Calculated properties

r²SCAN run on Ra2BiF7 (space group Cm) finished: volume per atom = 18 Å³ per atom